DFT results

Task: estimate the DFT-r2SCAN result for the (101) surface of YCa3O4 (C2/m).
Answer: work function 3.1 eV